With DFT-HSE06, we obtain for Bi3SbSe6 in P2_1/m a calculated band gap E_g of 1.46 eV.
Calculations on Sr2La2O5 in Cmce with DFT-PBEsol yield a calculated band gap E_g of 3.40 eV.